Calculated properties

RuAl in Pm-3m, vacancy-mediated lanthanum diffusion, substitutional on the Al site, paired with V_Al | PBEsol on r²SCAN geometries (remark: the same calculation in r2SCAN missed its lab check; a structure wasn't relaxed in its final electronic state; an upper bound; the vacancy wasn't relaxed in its final electronic state) | activation energy of diffusion at a fixed vacancy concentration: 2.84 eV
IrAl in Pm-3m, vacancy-mediated molybdenum diffusion, substitutional on the Al site, paired with V_Al | PBEsol on r²SCAN geometries (remark: the same calculation in r2SCAN missed its lab check) | activation energy of diffusion at a fixed vacancy concentration: 3.31 eV
Ti3SiC2 in P63/mmc, Pt migration by the vacancy mechanism, on Si's site, paired with a vacancy of Si | optB86b-vdW on r²SCAN geometries (remark: the same calculation in r2SCAN missed its lab check) | activation energy of diffusion at a fixed vacancy concentration: 0.67 eV
TiSi2 in Cmcm, vacancy-mediated rhodium diffusion, on the Si site, paired with a V_Si, axes a < c < b | RPBE on r²SCAN geometries (remark: the same calculation in r2SCAN missed its lab check) | activation energy of diffusion at a fixed vacancy concentration: 1.30 eV
Ru2Al3 in I4/mmm, Sc migration by the vacancy mechanism, on Ru's site, paired with a vacancy of Ru | PBEsol on r²SCAN geometries (remark: the same calculation in r2SCAN missed its lab check; a structure wasn't relaxed in its final electronic state; an upper bound) | activation energy of diffusion at a fixed vacancy concentration: 2.73 eV
RhAl in Pm-3m, Ru migration by the vacancy mechanism, on Rh's site, paired with a vacancy of Rh | PBEsol on r²SCAN geometries (remark: the same calculation in r2SCAN missed its lab check) | activation energy of diffusion at a fixed vacancy concentration: 4.11 eV
HfC in Fm-3m, vacancy-mediated calcium diffusion, substitutional on the Hf site, paired with V_Hf | DFT (r2SCAN) (remark: this method missed its lab check; an upper bound; a lower path may be missing) | activation energy of diffusion at a fixed vacancy concentration: 3.60 eV
AuAl2 in Fm-3m, vacancy-mediated potassium diffusion, substitutional on the Al site, paired with V_Al | optB86b-vdW on r²SCAN geometries (remark: the same calculation in r2SCAN missed its lab check; may not be converged with the cell's size) | activation energy of diffusion at a fixed vacancy concentration: -0.21 eV
NiSi in Pnma, vacancy-mediated scandium diffusion, replacing nickel, paired with a nickel vacancy, b the shortest and c the longest axis | optB86b-vdW on r²SCAN geometries (remark: the same calculation in r2SCAN missed its lab check; an upper bound) | activation energy of diffusion at a fixed vacancy concentration: 1.44 eV
RuSi in Pm-3m, vacancy-mediated antimony diffusion, substitutional on the Si site, paired with V_Si | DFT (r2SCAN) (remark: this method missed its lab check) | activation energy of diffusion at a fixed vacancy concentration: 2.26 eV
Ti2AlN in P63/mmc, Pt migration by the vacancy mechanism, on Al's site, paired with a vacancy of Al | RPBE on r²SCAN geometries (remark: the same calculation in r2SCAN missed its lab check) | activation energy of diffusion at a fixed vacancy concentration: 0.76 eV
Ta2C in P-3m1, vacancy-mediated germanium diffusion, substitutional on the Ta site, paired with V_Ta | PBEsol on r²SCAN geometries (remark: the same calculation in r2SCAN missed its lab check) | activation energy of diffusion at a fixed vacancy concentration: 2.89 eV
W2C in P-31m, vacancy-mediated lithium diffusion, substitutional on the W site, paired with V_W | optB86b-vdW on r²SCAN geometries (remark: the same calculation in r2SCAN missed its lab check) | activation energy of diffusion at a fixed vacancy concentration: 2.90 eV
TiAl3 in I4/mmm, Mn migration by the vacancy mechanism, starting from Mn on Al's site and a vacancy of Al, whose lowest pair has Mn moved to Ti's site | DFT (r2SCAN) (remark: this method missed its lab check; a lower, disordered structure isn't counted; an upper bound) | activation energy of diffusion at a fixed vacancy concentration: 0.88 eV
ZrC in Fm-3m, vacancy-mediated cobalt diffusion, substitutional on the C site, paired with V_C | PBEsol on r²SCAN geometries (remark: the same calculation in r2SCAN missed its lab check) | activation energy of diffusion at a fixed vacancy concentration: 1.53 eV
RhSi in Pnma, Li migration by the vacancy mechanism, on Si's site, paired with a vacancy of Si, axes b < a < c | RPBE on r²SCAN geometries (remark: the same calculation in r2SCAN missed its lab check) | activation energy of diffusion at a fixed vacancy concentration: 0.51 eV
MoP in P-6m2, vacancy-mediated tantalum diffusion, substitutional on the Mo site, paired with V_Mo | RPBE on r²SCAN geometries (remark: the same calculation in r2SCAN missed its lab check; a structure wasn't relaxed in its final electronic state) | activation energy of diffusion at a fixed vacancy concentration: 3.87 eV
VN in P-6m2, vacancy-mediated manganese diffusion, substitutional on the N site, paired with V_N | PBEsol on r²SCAN geometries (remark: the same calculation in r2SCAN missed its lab check; a lower path may be missing) | activation energy of diffusion at a fixed vacancy concentration: 2.81 eV
NbC in Fm-3m, V migration by the vacancy mechanism, on Nb's site, paired with a vacancy of Nb | RPBE on r²SCAN geometries (remark: the same calculation in r2SCAN missed its lab check; the ideal crystal is unstable in this method) | activation energy of diffusion at a fixed vacancy concentration: 4.31 eV
TaC in Fm-3m, vacancy-mediated beryllium diffusion, substitutional on the C site, paired with V_C | PBEsol on r²SCAN geometries (remark: the same calculation in r2SCAN missed its lab check) | activation energy of diffusion at a fixed vacancy concentration: 2.69 eV
HfB2 in P6/mmm, vacancy-mediated yttrium diffusion, substitutional on the Hf site, paired with V_Hf | DFT (r2SCAN) (remark: this method missed its lab check; may not be converged with the cell's size) | activation energy of diffusion at a fixed vacancy concentration: 6.71 eV
NiAl in Pm-3m, vacancy-mediated cadmium diffusion, substitutional on the Ni site, paired with V_Ni | optB86b-vdW on r²SCAN geometries (remark: the same calculation in r2SCAN missed its lab check; an upper bound) | activation energy of diffusion at a fixed vacancy concentration: 2.37 eV
IrO2 in P42/mnm, vacancy-mediated silicon diffusion, substitutional on the Ir site, paired with V_Ir | RPBE on r²SCAN geometries (remark: the same calculation in r2SCAN missed its lab check) | activation energy of diffusion at a fixed vacancy concentration: 3.64 eV
Ti2N in P42/mnm, Sc migration by the vacancy mechanism, on Ti's site, paired with a vacancy of Ti | DFT (r2SCAN) (remark: this method missed its lab check) | activation energy of diffusion at a fixed vacancy concentration: 2.33 eV